Formula, Space group, System, Method, Remark, Result
BaPb2SrO4, #65, -, PBEsol, -, G_Hill 43.95 GPa; Young's modulus (Voigt–Reuss–Hill average) 113.8 GPa; highest Gamma-point phonon wavenumber of the calculated cell 403.6 cm-1; ν_H 0.295; longitudinal sound velocity v_l (polycrystalline) 4.310 km s⁻¹; S-wave velocity of the polycrystalline material 2.324 km s⁻¹
TiO, #189, "Pt_Ti (6-fold site), 1/18 substitution", r2SCAN, -, lattice parameter a 5.040 angstrom; c 2.901 angstrom; average distance from the dopant site to its 6 nearest neighbors 2.342 angstrom; relative variation of the volume per atom 2.779 %
cubic SrTiO3, -, "W_Ti, 1/8 substitution", PBEsol, "doubtful: the moment doesn't fit the electron count, so bands are partly filled on this k-mesh", net spin magnetization integrated over the cell 0.667 Bohr magnetons; largest local magnetic moment (spin contribution) 0.136 Bohr magnetons
Ca2Ni3CuGa4, #115, "Va_Ni^× (5-fold site), periodic cell with 30 atoms", r2SCAN, -, average outward movement of the atoms coordinating the defect site -0.009 angstrom; largest host-atom relaxation distance 0.222 angstrom
Ti2Zr2MoC5, #160, "Ti_Zr^× (site 1 of 2), 40-atom supercell, referenced to the pure elements", r2SCAN+D3(BJ), -, defect formation energy 0.0 eV
W4Mo, #87, -, r2SCAN+SOC, -, density of electronic states g(E) within roughly 0.4 eV on either side of the Fermi level 0.446 states/eV per atom
TaCo2In, #225, -, mBEEF, -, theoretical energy band gap 0.0 eV
CaPdCd(100), #62, 10.8 Å thick film, PBEsol, -, work function 4.1 eV